Sr3SiO5 (P4/ncc, tetragonal), wavelength: 405
functional: HSE06 with independent particles, at 405 nm
refractive index at 405 nm, if that lies below the direct gap, on HSE06's bands: 1.78
birefringence at 405 nm, if that lies below the direct gap, on HSE06's bands: 0.006